Simulation summary

GGA-PBEsol gives NbReP2 (Pmm2) an E_f of -0.68 eV per atom.
DFT-LDA gives a 2D sheet of ordered GaTe0.5Se0.5 (two layers, turned 180°, Te over a hollow) (remark: doubtful) an electron affinity χ of 4.61 eV.
r2SCAN+D3(BJ) predicts that a 2D sheet of SnSe2 (two layers, parallel, Se over a deeper Se) has a calculated minimum direct band gap of 1.319 eV.
r²SCAN gives a 2D sheet of PbSe (two layers, parallel, Pb over Se) a calculated minimum direct band gap of 0.831 eV.
GGA-PBEsol predicts that tetragonal ThSiTe (I4/mmm) has a D(E) averaged from about 0.4 eV below to about 0.4 eV above EF of 0.297 states/eV per atom.
MACE-MPA-0 (machine-learned potential) predicts that orthorhombic Sn8AuPd (C222) has a V/N of 25.4 Å3/atom.
GFN1-xTB (tight binding) predicts that hexagonal-diamond Ge (P63/mmc) has a calculated Eg of 0.00 eV.
rev-vdW-DF2 predicts that tetragonal SnPbF2I2 (P4mm) has an effective mass of electrons of 0.37 m_0.
GGA-PBE gives monoclinic ordered Cd0.5Zn0.25Hg0.25S0.5Se0.5 (Pm) (2 + 2 superlattice) an E_f of -0.53 eV per atom.
GGA-PBEsol predicts that trigonal NbTaCN (P3m1) (2 + 2 superlattice) has an E_f of -0.95 eV per atom.
DFT-LDA predicts that a 2D sheet of GaSe (two layers, turned 180°, Se over Se) has an E_vac − E_VBM of 5.57 eV.
GGA-PBEsol gives rhombohedral ordered Al0.5Ga0.5P0.5As0.5 (R3m) (2 + 2 superlattice) (remark: doubtful) a static dielectric constant ε0 of 12.2.
HSE06@PBE predicts that a 2D sheet of InS (two layers, parallel, S over S) has an electron affinity χ of 4.37 eV.
rev-vdW-DF2 predicts that Nb6InPt (P-4m2) (2 + 2 superlattice) has a calculated Eg of 0.00 eV.
GGA-PBE gives monoclinic VScSiGe (Pm) (1 + 1 superlattice) a V/N of 16.1 Å3/atom.
MACE-MPA-0 (machine-learned potential) gives orthorhombic PdNiGe2 (Pmn21) (2 + 2 superlattice) an E_f of -0.37 eV per atom.